{"formula": "orthorhombic BaHg₃Te₅Zn", "sg": "#19", "xc": "r2SCAN+rVV10", "net magnetic moment [μB per atom]": 0.0}